formula & symmetry & case & functional & remark & result \\
\hline
monoclinic HfO$_2$ & - & Ca-on-Hf substitution next to a S-on-O substitution, O site (3 × Hf, 2.04–2.14 Å), q = +2 & r2SCAN meta-GGA & - & Bader atomic charge at a single O site (distance to defect centre: 3.9 Å) -1.26 e; Bader charge on a single O atom at 4.0 Å from the defect centre, the lower of 2 distinct values there -1.33 e; net Bader charge of one oxygen atom located 4.0 Å from the center of the defect, for the higher-valued of 2 kinds of site there -1.26 e; Bader atomic charge at a single O site (distance to defect centre: 4.7 Å) -1.34 e; Bader atomic charge at a single O site (distance to defect centre: 5.8 Å) -1.32 e \\
beta-Ga2O3 & C2/m & Ca on Ga's site next to Cl on O's site, charge +2, spin 1, on the Ga site with 4 O at a mean 1.84 Å and the O site with 3 Ga at a mean 1.91 Å, about C1 symmetry, nucleus: Cl with 2 Ga at 2.36 Å and 1 Ca at 2.60 Å, part of the defect, 3.13 Å from the atom with the most spin & HSE06 hybrid DFT & - & ³⁵Cl nuclear quadrupole coupling constant e²qQ/h 14.6 MHz; asymmetry parameter of the electric-field-gradient (EFG) tensor 0.18; atomic spin population (Voronoi partitioning) 0.008 electrons; p-orbital spin population in the atom's PAW sphere 0.007 electrons \\
the reaction Ru(hfac)2(CO)2* → Ru(CF3C(O)CC(CF3)O)(hfac)(CO)2* + H* on Ru(0001) precovered with 5.0 H per nm² & - & 1.59 nm² cell, hfac: hexafluoroacetylacetonate & harmonic transition-state theory on r2SCAN+rVV10//rev-vdW-DF2 & the same calculation in rev-vdW-DF2 missed its lab check on clean surfaces' barriers; the search may have missed a lower arrangement of the layer; any barrier to entering the layer is left out; may be too fast, as any rise to the separated fragments isn't counted & log10 of the reactive sticking coefficient at 300 °C, neglecting site blocking by the layer 0.0 \\
O* on Al/Cu-terminated η2-CuAl(001) (b < c < a) & - & surface cell area 1.23 nm² & r2SCAN+rVV10//rev-vdW-DF2 & not checked against measurements; the surface itself rearranges & average formation energy per adsorbate at a coverage of 8.1 nm⁻², relative to gas-phase O$_2$ -4.07 eV \\
aqueous cleavage of the Ti-N bond of Ti(OOH)(OH)2-NHTi(OH)3 (a cluster model of titanium nitride in peroxide) by acid hydrolysis with H3O⁺ & - & hydrolysis reaction, 3 additional explicit waters, etchant concentration 1 mol/L & ωB97M-V/C-PCM//B3LYP-D4 & this method missed its lab check; includes the metal's uptake of water; the metal may hold too few waters; forms with a further bridge, which can be much lower, were left out & Gibbs energy change ΔG for forming the prereaction complex from the separated reactants at 25 °C -45.7 kJ mol⁻¹; free energy change from the separate reactants to the Ti-N bond-breaking transition state at 25 °C -29.8 kJ mol⁻¹; ΔG(separated reactants → product complex) at 25 °C -125.7 kJ mol⁻¹ \\
a-InGaZnO$_4$ at a low density of 5.53 g/cm³ & - & O atom (neighbours Zn at 1.89 Å (which has 4 O), Zn at 1.91 Å (4 O), In at 2.13 Å (6 O)), quenched structure 8, no defects, broadening of 1 eV, energy axis shifted so the ZnO peak matches experiment & r2SCAN with half a core hole & such values missed their lab check; a learned potential made the glass & photon energy at which the O K-edge absorption cross section first reaches 0.25 Mb 531.40 eV; centroid energy of the O K-edge absorption spectrum between 528 and 548 eV 538.33 eV; oxygen K-edge absorption peak energy (1st of 4 peaks) 533.8 eV; photon energy of O K-edge absorption peak 2 of 4 536.2 eV; photon energy at the 3rd of 4 O K-edge absorption maxima 538.5 eV; position of the 4th of 4 absorption peaks at the O K edge 545.8 eV \\
amorphous In-Zn oxide (In:Zn = 1:5) & - & H atom (neighbours Zn at 1.66 Å (which has 2 O), Zn at 1.69 Å (3 O); nearest O at 2.59 and 2.60 Å) at an O vacancy holding two H (charge 0; as two H on metals; the missing O was bonded to 4 Zn; nearest metals Zn at 1.7 Å, Zn at 2.0 Å, Zn at 2.1 Å, Zn at 2.6 Å and In at 3.1 Å) & r2SCAN meta-GGA & such values missed their lab check, which had only other elements; a learned potential made the glass & ²H quadrupole coupling C_Q (eQV_zz/h) 0.045 MHz; EFG tensor asymmetry 0.65 \\
interstitial H near the pseudomorphic In$_{0.5}$Ga$_{0.5}$P/GaAs(001) interface & - & 4.2 Å into the GaAs from interface 1, bonded to 1 As + 1 Ga at charge +1, bonded to 1 Ga at charge -1, Fermi level at the VBM of GaAs, against H2 molecules & HSE06 hybrid DFT & one site in one model; its depth differs with its charge; not checked against measurements & defect formation energy in charge state -1 2.43 eV \\
amorphous In-Ga oxide (In:Ga = 2:1) & - & O atom (of a hydroxyl; neighbours Ga at 1.93 Å (which has 5 O), In at 2.21 Å (6 O), Ga at 2.34 Å (5 O); H at 0.983 Å; 0.98 Å from the defect) at interstitial H (charge +1; as a hydroxyl; nearest metals Ga at 2.4 Å, In at 2.6 Å, Ga at 2.8 Å, Ga at 2.9 Å and In at 3.0 Å) & LAK on r2SCAN geometries & such values missed their lab check; a learned potential made the glass; the sign means little, as η is near 1 & ¹⁷O QCC (C_Q) -5.48 MHz; EFG tensor asymmetry 0.89 \\
ZB GaAs & - & B-on-Ga substitution next to a Te-on-As substitution, trigonal C_3v center, charge q = +1 & PBEsol at r2SCAN's lattice & - & mean B–As distance over 3 neighbors of the defect B atom in a 64-site cell with one k-point 2.143 angstrom \\
a-InGaZnO (In:Ga:Zn = 5:1:6) & - & In atom (bonded to 5 O; to 6 O without the defect; 2.56 Å from the defect) at an O vacancy (charge 0; the missing O was bonded to 3 In; nearest metals In at 1.5 Å, In at 2.2 Å, In at 2.6 Å, In at 3.5 Å and Zn at 3.5 Å) & HSE06 on r2SCAN geometries & such values missed their lab check, which had only other elements; a learned potential made the glass; includes a lasting rearrangement of the glass; the sign means little, as η is near 1 & nuclear quadrupole interaction constant C_Q(¹¹⁵In) 293 MHz \\
HfZrO$_4$ & Pc, no. 7 & La-on-Hf substitution next to a N-on-O substitution, ferroelectric orthorhombic phase with alternating (001) planes of Hf and Zr, q = +2, at the O site neighboring 2 Hf at 2.12–2.24 Å and 2 Zr at 2.15–2.26 Å & r2SCAN meta-GGA & - & Bader atomic charge at a single O site (distance to defect centre: 2.8 Å) -1.37 e; Bader atomic charge at a single O site (distance to defect centre: 2.9 Å) -1.34 e; mean Bader charge per atom for 3 O atoms lying 3.0 Å from the defect center -1.33 e; Bader atomic charge at a single Zr site (distance to defect centre: 3.2 Å) 2.64 e; Bader atomic charge at a single O site (distance to defect centre: 3.4 Å) -1.30 e; Bader atomic charge at a single O site (distance to defect centre: 3.5 Å) -1.28 e \\
loss of one H atom from adsorbed CH$_2$CHCHC to the Rh(100) surface, leaving CHCHCHC* and H* & - & - & optB88-vdW//rev-vdW-DF2 & not checked against measurements & Δ$_r$E for separately adsorbed species -0.12 eV \\
gaseous MoCl3(NMe2) & - & name: trichloro(dimethylamido)molybdenum & G0W0@ωB97X-D3(BJ)//ωB97X-D3(BJ) & not checked against measurements & binding energy of occupied level 7, counted from the highest, with levels of like energy grouped 11.9 eV; binding energy of occupied level 8, counted from the highest, with levels of like energy grouped 12.3 eV; binding energy of occupied level 9, counted from the highest, with levels of like energy grouped 12.6 eV; binding energy of occupied level 10, counted from the highest, with levels of like energy grouped 12.9 eV; binding energy of occupied level 11, counted from the highest, with levels of like energy grouped 13.2 eV; binding energy of occupied level 12, counted from the highest, with levels of like energy grouped 13.2 eV \\
one Sb atom on an ideal, vacancy-free InSe ML membrane (freestanding) & - & - & RPBE on r2SCAN+rVV10 geometries & not checked against measurements; assumes that the spin changes freely & barrier to cross the sheet from its most stable binding site 1.41 eV \\
B3 AlP & - & Gd-on-Al substitution, best-case growth conditions for incorporation, μ_Gd = -3.63 eV and μ_Al = -1.43 eV with the elemental standard states as zero & r2SCAN with HSE06 band edges + a polaron self-interaction correction & the guest's 4f shell is frozen; not checked against measurements & defect formation energy at the valence band maximum (q = +1) 2.02 eV \\
reaction Pt(CH3)3(Cp)* → Pt(cyclo[CCHCHCHCH])(CH3)3* + H* on Si-terminated PtSi(011) (axes b < a < c) precovered with 3.8 N(CH3)2 per nm² & - & surface cell area 1.58 nm² & RPBE//rev-vdW-DF2 & it binds differently on the clean surface & E$_{TS}$(covered) − E$_{TS}$(clean), both relative to the gas phase 1.43 eV \\
2H-MoS2 & P63/mmc & N on S's site next to W on Mo's site, 2H polytype, at the measured lattice, charge -1, Cs symmetry, local vibrational mode: the 2nd highest of 4 & DFT (PBEsol) & - & harmonic vibrational wavenumber 560 cm^-1 \\
the gas-phase insertion MoCp2Cl2 + SiH2 → Mo(SiH2Cl)Cp2Cl & - & - & transition-state theory with Eckart tunneling on ωB97M-V//ωB97X-D3(BJ) & this method missed its lab check on rates; spin-contaminated; overstated, as the saddle lies below the reactants; may be far slower at low pressure & decadic logarithm of the fraction of reactive collisions in the infinite-pressure limit at 100 °C -2.5; decadic logarithm of the fraction of reactive collisions in the infinite-pressure limit at 200 °C -3.1; decadic logarithm of the fraction of reactive collisions in the infinite-pressure limit at 300 °C -3.5; decadic logarithm of the fraction of reactive collisions in the infinite-pressure limit at 400 °C -3.8 \\
2H-WS2 (P63/mmc) with I on 1% of the S sites (3.7×10²⁰ cm⁻³) & - & bulk layered crystal, periodic array of neutral dopants, at the undoped r2SCAN+rVV10 lattice, no spin-orbit coupling & TASK on r2SCAN+rVV10 geometries & not checked against measurements; its carriers are neither clearly free nor bound & net magnetisation per impurity atom 0.84 μ_B; atom-resolved magnetic moment M(I) 0.05 μ_B; local magnetic moment on the neighbors of I 0.49 μ_B \\
a shorted capacitor of polar (Pca21) Hf0.5Zr0.5O2 (001) between O-ended IrO2(100) electrodes & - & 8 cation planes thick, ordered alloy, rutile IrO2 strained to fit the film, abrupt single-domain model, polarization counted from cubic fluorite, with 1 O added for each outermost cation at its top interface, polarized away from the top interface & HSE06 band edges on the r2SCAN+rVV10 line-up & this method missed its lab check; the film became distorted at an interface & Φ$_n$ (P pointing away from the interface) 4.30 eV; n-type Schottky barrier with polarisation pointing towards the interface 2.26 eV; φ$_{Bp}$ at the interface where P points from the electrode into the film 1.48 eV; hole barrier Φ$_h$ at the interface with positive bound polarization charge 3.52 eV \\
Ge-Ge scission by NH$_2$O⁻(aq) (Ge model cluster: Ge(OH)$_3$-GeH$_3$) & - & 3 additional explicit water molecules, 1 M etchant, associative mechanism & PBE0-D3(BJ)/SMD//B3LYP-D4 & this method missed its lab check & ΔG(separated reactants → product complex) at 25 °C -3.1 kJ mol⁻¹ \\
hydrolysis of the Al–As bond in the AlAs cluster model Al(OH)$_2$(H$_2$O)-AsH$_2$ by H2O in aqueous solution & - & microsolvated by 3 additional waters, hydrolysis in pure water & LC-ωPBE-D3(BJ)/SMD//B3LYP-D4 & this method missed its lab check; the metal has fewer neighbors than in many solids, so may react far more easily than its film; the metal may hold too few waters; ωB97M-V's barriers on metals are below measured ones & overall free-energy barrier ΔG‡ (25 °C, largest climb from the reactants or any earlier minimum) 44.8 kJ mol⁻¹; log10 of the pseudo-first-order Eyring rate constant per bond in s⁻¹ at 25 °C in pure water 4.9 \\
reaction Al(C2H5)3* → Al(C2H5)2* + C2H5* on Al/Ni-terminated NiAl(110) precovered with 2.4 dmap per nm² & - & 1.64 nm² cell, dmap: 1-dimethylamino-2-propoxide & harmonic transition-state theory on RPBE//rev-vdW-DF2 & the layer has a lower arrangement that the search missed; the saddle has no imaginary mode on a rigid slab; any barrier to entering the layer is left out; may be too fast, as any rise to the separated fragments isn't counted & log10 of the reactive sticking coefficient at 300 °C, neglecting site blocking by the layer -25.4 \\